| crystal | case | functional | remark | result |
|---|---|---|---|---|
| bare Ru(10-10) | ordered monolayer of the thiol C8H18S (R-SH → RS* + ½ H2, R = octyl), 3.49 molecules per nm², 2 per cell | r2SCAN+rVV10 on rev-vdW-DF2 geometries | not checked against measurements | grafting energy per molecule from the vapour onto the ungrafted surface (favourable when negative) -3.15 eV; bare-surface work function Φ0 4.83 eV |
| bare hexagonal La2O3(0001) | ordered monolayer of the sulfonic acid C18H38O3S (R-SO3H → RSO3* + H*, R = octadecyl, H* on a surface anion), 4.99 molecules per nm², 2 per cell | r2SCAN+rVV10 on rev-vdW-DF2 geometries | not checked against measurements; includes a rearrangement of the surface | grafting energy per molecule from the vapour onto the ungrafted surface (favourable when negative) -3.43 eV |